First-principles data

Compound	Space group	System	Functional	Remark	Result
CaSe<sub>2</sub>	Cmcm	-	PBEsol	-	formation energy per atom -1.20 eV atom⁻¹
CuNi<sub>2</sub>Ru	P-6m2	-	HSE06	without LO-TO splitting	top zone-centre optical mode 269 1/cm
Pb4CGe3	P-4m2	+3% biaxial strain in the (001) plane	r²SCAN	without LO-TO splitting	top zone-centre optical mode 354 1/cm
RhTa<sub>4</sub>Zr	P4/mmm	-	r²SCAN	-	basal-plane resistivity due to electron-phonon scattering at 300 K 34.59 μΩ cm; phonon contribution to the c-axis resistivity at 300 K 71.52 μΩ cm; EPC constant λ 0.981; average distance an electron travels between collisions at 300 K 2.353 nm
IrNb	Cmmm	-	RPA@r2SCAN	doubtful: it includes the strain energy of another functional's geometry	formation energy per atom -0.54 eV atom⁻¹
Hf<sub>2</sub>NbTe<sub>6</sub>	P-31m	-	rVV10	-	bulk modulus K 32 GPa
Cd<sub>2</sub>HgMg<sub>3</sub>S<sub>6</sub>	P3m1	-	B3PW91	-	computed direct gap E<sub>g</sub>,dir 2.410 eV
Zr4Si3GeTe2Se2	Fmm2	-	SG4	doubtful: it relaxed to a cell whose proportions differ from the given one's by over 8%	formation energy per atom -1.05 eV atom⁻¹
RuZn<sub>6</sub>	Fm-3m	-	AM05	-	atomic volume 14.7 Å³/atom
Ca<sub>3</sub>In<sub>2</sub>Mg<sub>3</sub>	P-62m	-	r2SCAN+D3(BJ)	doubtful: it includes the strain energy of another functional's geometry	formation energy per atom -0.26 eV atom⁻¹
Hf<sub>2</sub>S<sub>4</sub>Se<sub>2</sub>Sn	Cm	-	r2SCAN-L	-	harmonic average of the effective mass of holes over crystal directions 1.035 m_e
CuMgY<sub>2</sub>	P4mm	-	LDA+SOC	-	electronic density of states near the Fermi level (within about 0.2 eV) 1.308 states/eV per atom
Au<sub>2</sub>CaMg	P4/mmm	+1.2% shear strain between [100] and [001]	MGGAC	-	electronic density of states near the Fermi level (within about 0.2 eV) 0.377 states/eV per atom; ⟨v<sub>F</sub>⟩ 8.592 10⁵ m/s
Mo<sub>3</sub>S<sub>6</sub>Te<sub>2</sub>Ti	P3m1	-	r²SCAN	doubtful: it includes the strain energy of another functional's geometry	formation energy per atom -0.87 eV atom⁻¹
H6O2ICl	R3m	-3% biaxial strain in the (0001) plane, other dimensions held	HSE06+BSE	-	E<sub>B</sub> of the lowest-lying direct exciton 0.687 eV; energy of the lowest optically active exciton 4.995 eV; refractive index at λ = 589 nm from the Bethe–Salpeter equation 1.824
TiSnTe4	P3m1	-	vdW-DF3-opt1	-	atomic volume 29.3 Å³/atom